Rh-on-Rh(111) thermal ALD (precursor: Rh(acac)(CO)2, first co-reactant: NH3, second co-reactant: H2), doses: 10 Pa for 2 s then 100 Pa for 10 s then 100 Pa for 10 s, with 5 s purges, acac: acetylacetonate by a mean-field microkinetic model on rev-vdW-DF2 (worse than guessing on published processes) (remark: this model missed its lab check; the model has no sink for the precursor's carbon, so any that stays limits growth; saturation is unsure, as dense layers rebuild the surface; unlimited, CVD-like growth from an endless supply of gas, with solid C favoured) → net Rh growth per cycle (300 °C) 6.0 atoms/nm², net Rh growth per cycle (400 °C) 52 atoms/nm²